* Cu2ZnGeTe2S2 in C2: HSE06 E_f -0.39 eV/atom
* La2SbN in P21/m: r2SCAN E_f -1.59 eV/atom
* Ti3Si in P63/mmc: r2SCAN E_f -0.47 eV/atom
* LiMn4O8 in P212121: r²SCAN+U E_f -1.94 eV/atom
* La3ZnO in Imma: r2SCAN E_f -1.36 eV/atom
* CuGa15Si16O48 in Cm: r2SCAN E_f -2.41 eV/atom
* ZnSbO3 in R3: r²SCAN+rVV10 E_f -1.46 eV/atom
* LuAsTe in Pnma: r2SCAN E_f -1.18 eV/atom